DFT results

compound & symmetry & system & theory & remark & calculated band gap [eV] \\
\hline
monoclinic Nb$_2$V$_2$B$_3$ & C2/m, #12 & lattice fixed to that of Nb$_2$V$_2$C$_3$ & PBEsol & - & 0.00 \\
cubic CsLi$_3$Ta$_4$S$_{12}$ & Im$\bar{3}$, #204 & - & HSE06 & - & 0.67 \\
monoclinic Mn$_2$Fe$_5$Co$_3$ & P2/m, #10 & - & rev-vdW-DF2 & doubtful & 0.00 \\
C5FeO5 & C2/c & at 1 GPa & DD-PBE0 & - & 6.60 \\